Computed values

the aqueous cleavage of the Ge-Ge bond of GeH-Ge at a corner of a ten-atom cage cut from germanium and capped with H, as on a (111) face (a cluster model of germanium) by water (3 further explicit waters, in pure water, direct path with no adduct) was studied in ωB97M-V/SMD//B3LYP-D4 (remark: this method missed its lab check; no saddle was found, so a constrained structure stands in for it), where its electronic energy of the first transition state relative to the separated reactants (Ge-O forms and Ge-Ge breaks) equals 115.3 kJ/mol.